First-principles data

revPBE run on Hg3S2Se [Cm] finished: formation energy = -0.3 eV/atom
r2SCAN run on Hf2N2O [C2/c], -1% biaxial strain in the (001) plane finished: electron effective mass = 0.76 m_e